Formula & Symmetry & Theory & Result \\
\hline
thorium cobalt arsenide (ThCoAs) & P$\bar{3}$m1 & r2SCAN & absolute value of the spin moment μ$_{S}$ at the Co site (SOC included) 0.48 μ_B \\
CaV2O6 & C2/c & r2SCAN & conduction-band effective mass at 3° from the c axis 1.8 m₀; effective electron mass in the b direction 4.2 m₀; electron eff. mass (3° off the (100) normal) 12 m₀ \\
Zn$_{2}$DyGdAs$_{2}$O$_{2}$ & P4mm & r2SCAN shifted to the HSE06 gap & ordinary index n$_{o}$ at 589 nm (E ⊥ c) 3.54; real part of the refractive index for E ∥ c at 589 nm 3.20 \\
chromium hafnium nitride (CrHfN$_{2}$) & I4$_{1}$/amd & r2SCAN & Cr 3d contribution to N(E$_{F}$) in states per eV per Cr atom 0.69; Hf 5d contribution to N(E$_{F}$) in states per eV per Hf atom 0.27; N 2p contribution to N(E$_{F}$) in states per eV per N atom 0.079 \\
yttrium zinc germanide (Y$_{4}$Zn$_{5}$Ge$_{6}$) & Cmc2$_{1}$ & r2SCAN & Y 4d contribution to N(E$_{F}$) in states per eV per Y atom 0.12; Zn 3d contribution to N(E$_{F}$) in states per eV per Zn atom 0.004; Ge 4s contribution to N(E$_{F}$) in states per eV per Ge atom 0.007; Ge 4p contribution to N(E$_{F}$) in states per eV per Ge atom 0.088 \\
yttrium ruthenium indium boride (Y$_{2}$Ru$_{5}$InB$_{2}$) & P4/mbm & r2SCAN & Y 4d contribution to N(E$_{F}$) in states per eV per Y atom 0.30; Ru 4d contribution to N(E$_{F}$) in states per eV per Ru atom 1.31; In 5s contribution to N(E$_{F}$) in states per eV per In atom 0.013; In 5p contribution to N(E$_{F}$) in states per eV per In atom 0.26; B 2p contribution to N(E$_{F}$) in states per eV per B atom 0.24 \\
Mn-Rh-Pt compound Mn$_{2}$RhPt$_{9}$ & P4/mmm & r2SCAN & Mn 3d PDOS per atom integrated over occupied states 5.5; band center ε_3d − E$_{F}$ of occupied Mn states -2.97 eV; Rh 4d PDOS per atom integrated over occupied states 8.2; band center ε_4d − E$_{F}$ of occupied Rh states -2.72 eV; Pt 5d PDOS per atom integrated over occupied states 9.0; band center ε_5d − E$_{F}$ of occupied Pt states -3.53 eV \\
VTa$_{2}$Te$_{2}$Se$_{4}$ & P3m1 & r2SCAN+rVV10 & absolute value of the spin moment μ$_{S}$ at the Ta site (SOC included) 0.32 μ_B; absolute value of the spin moment μ$_{S}$ at the V site (SOC included) 1.18 μ_B; net spin magnetic moment including spin–orbit interaction 2.26 μB per formula unit \\
Zn$_{3}$TeO$_{6}$ & C2/c & r2SCAN & effective mass of electrons at an angle of 4° to [10$\bar{1}$] 0.27 m₀; effective electron mass in the b direction 0.29 m₀; effective mass of electrons at an angle of 29° to [101] 0.30 m₀ \\
barium strontium gold germanide (BaSrAuGe$_{3}$) & Fmmm & r2SCAN & C$_{abs}$/V of a small sphere in water (400–700 nm) 13 μm²/μm³; C$_{abs}$/V of a small sphere in water (700–1350 nm) 6.2 μm²/μm³ \\
Al$_{8}$Fe$_{4}$Ce & No. 139 & r2SCAN & ε″ (interband, 3 eV) 16; ε″ (interband, 5 eV) 13 \\
CaFe$_{3}$O$_{13}$P$_{3}$ & P2$_{1}$/m & r2SCAN+U & incompressibility 102 GPa \\
manganese chromium fluoride (MnCrF$_{4}$) & P2$_{1}$/c & r2SCAN+U & elastic stiffness C44 32.4 GPa; elastic stiffness C55 24.5 GPa; elastic stiffness C66 63.3 GPa; elastic stiffness C15 14.2 GPa; elastic stiffness C25 -3.1 GPa; elastic stiffness C35 17.7 GPa \\
Re3IBr8 & Cm & r2SCAN+rVV10 & net spin moment 0.00 μB/atom \\
barium copper zinc silicide (BaCuZnSi$_{2}$) & I$\bar{4}$m2 & r2SCAN & spectral reflectance R(λ) at 450 nm 47 %; spectral reflectance R(λ) at 550 nm 44 %; spectral reflectance R(λ) at 633 nm 43 %; spectral reflectance R(λ) at 650 nm 43 % \\
EuPd2Ge & Pnma & r2SCAN & unsigned quadrupole coupling constant (QCC) of Pd 110 MHz; highest Pd NQR frequency 30.3 MHz; germanium electric field gradient (V$_{zz}$) 4.53 ×10²¹ V/m²; EFG asymmetry parameter η at the Ge site 0.60; unsigned quadrupole coupling constant (QCC) of Ge 21.5 MHz; highest Ge NQR frequency 3.47 MHz \\
Ru-Rh-Al compound RuRhAl$_{2}$ & Fm$\bar{3}$m & r2SCAN & g(E$_{F}$) 0.25 per eV per atom \\
C$_{11}$H$_{9}$F$_{3}$RuS & P$\bar{1}$ & r2SCAN+rVV10 & m$_{h}$ at 2° to [100] 3.6 m₀; hole effective mass at 8° from the normal to the ac plane 26 m₀ \\
CsK2Ag3Sb2 & R-3m & HSE06 & computed smallest direct gap 1.58 eV; computed electronic band gap E$_{g}$ with SOC included 1.44 eV; computed smallest direct gap including spin–orbit coupling (SOC) 1.44 eV \\
Lu-Mn compound LuMn$_{2}$ & Cmcm & r2SCAN & mean Bader charge on lutetium atoms 1.30 e; mean Bader charge on manganese atoms -0.65 e \\
Sc-Hf-Ir compound Sc$_{2}$HfIr$_{9}$ & P4/mmm & r2SCAN & unscreened plasma energy of the conduction electrons 5.86 eV; unscreened plasma energy (minimum over polarisation directions) 5.66 eV; lowest volume plasmon energy E$_{p}$ 13.32 eV; localised surface plasmon Q factor (−ε$_{1}$/ε$_{2}$) for 633 nm light 0.22; solar energy absorption of an opaque layer 34 %; T$_{vis}$ of a 10 nm film 19 % \\
cesium sodium platinum fluoride (CsNaPtF$_{6}$) & P312 & r2SCAN & r2SCAN band gap before spin-orbit correction 3.39 eV \\
Sr-Ca-Au-Sn compound Sr$_{2}$CaAu$_{4}$Sn$_{3}$ & P$\bar{4}$m2 & r2SCAN & volume 26.0 Å³ per atom \\
C$_{6}$H$_{14}$N$_{8}$O$_{4}$ & P2$_{1}$/c & r2SCAN+rVV10 shifted to the HSE06 gap & refractive index at 589 nm for light polarized at 29° to a 1.50; n$_{b}$(589 nm) 1.86; n(589 nm) at 12° from c 1.88 \\